GGA-PBEsol run on ordered Cs0.25Rb0.75I2 [Cm, No. 8] finished: cell volume per atom = 50.5 Å^3/atom
LDA run on Li2BaCaAs2 [P-3m1, No. 164] finished: ΔHf = -1.09 eV per atom
r²SCAN run on Mg2Cd3Se5 [R-3m], +1.8% shear strain between [1-100] and [11-20] (remark: without LO-TO splitting) finished: highest Γ-point phonon frequency = 300 cm⁻¹
HSE run on Tl3TeBr [C2/m], -3% biaxial strain in the (100) plane (remark: without LO-TO splitting) finished: highest Γ-point phonon frequency = 104 cm⁻¹
HSE run on Be2Ge2P3Sb [C2, No. 5] finished: mean bond length at the Ge site for 4-fold coordination = 2.406 Å
optPBE-vdW run on CrMn2Ni [P4/mmm, No. 123] (remark: doubtful) finished: density of states within about 0.2 eV of the Fermi energy = 0.902 states/eV per atom, average electron speed at the Fermi level = 2.147 10⁵ m/s, spin polarisation in the vicinity of the Fermi level = -48.44 %, maximum local spin moment = 2.704 Bohr magnetons
HSE run on Ta2CSi [Pmc2_1, No. 26] finished: cell volume per atom = 13.9 Å^3/atom
M08-SO run on Sn3As4 [P-43m] finished: calculated lowest direct bandgap = 2.442 eV
r²SCAN run on Cu2In4SbPSe4 [C222, No. 21] finished: ΔHf = -0.44 eV per atom
r²SCAN run on Ba3Ca3Bi2SbH3 [R32, No. 155] finished: cell volume per atom = 29.2 Å^3/atom
r²SCAN run on Ti3Au2NiGaAl2 [Amm2, No. 38] finished: ΔHf = -0.54 eV per atom
HSE12 run on Sn3PtS6Se2 [P3m1, No. 156] finished: calculated band gap Eg = 1.26 eV
vdW-DF-cx run on Sr2Pd3Ge [R-3m, No. 166] finished: lowest zone-center optical phonon frequency (negative if imaginary) = 85.13 cm⁻¹
r2SCAN+D4 run on SrAgO2 [C2/m] finished: cell volume per atom = 15.3 Å^3/atom
rev-vdW-DF2 run on YMgAl [P-62m] finished: calculated band gap Eg = 0.00 eV
GGA-PBEsol run on In2NAs [P3m1], +3% biaxial strain in the (10-10) plane finished: cell volume per atom = 21.9 Å^3/atom